First-principles data

r2SCAN run on (001)-oriented VPtB surface in No. 63, 7.3 Å film finished: mean distance to the nearest neighbour = 2.062 Å, distance between the film's outermost nuclei = 5.859 Å, shortest distance between two atoms = 1.739 Å
r²SCAN+D3(BJ) run on InGa3Sb4Se4Te8 in No. 6 finished: formation energy = -0.25 eV per atom
SOGGA run on (110)-oriented Au2Ag3Cu2 surface in No. 65, 12.0 Å film finished: work function = 4.48 eV
PBEsol run on TiRuPtAl in No. 99, point defect Zr_Ti, 1 in 8 finished: substitution energy = 0.37 eV
r²SCAN+rVV10 run on TiSn2Pt2Se10 in No. 156 finished: lattice constant a = 3.738 Å, lattice constant c = 28.98 Å
r2SCAN run on orthorhombic InS in No. 58, point defect Cr_In, 1 in 16 finished: net spin moment of the cell = 3 μB, largest spin moment on one atom = 2.904 μB
HSE06 run on (0001)-oriented HfGe2 surface in No. 180, 7.0 Å film finished: work function = 3.76 eV
r2SCAN run on CoGaGe in No. 62, point defect As_Ge, 12.5% As finished: lattice constant a = 7.804 Å, lattice constant b = 3.994 Å, lattice constant c = 5.556 Å, mean distance from the doped site to its 10 nearest neighbours = 2.659 Å, change in volume per atom = 0.532 %